r2SCAN gives a (001)-oriented LaIrGe surface (P2₁3, No. 198) (12.9 Å film) a work function of 3.44 eV.
mTASK predicts that a (100)-oriented AcZnAsO surface (P4/nmm, No. 129) (8.3 Å film) has a computed smallest direct gap of 1.957 eV.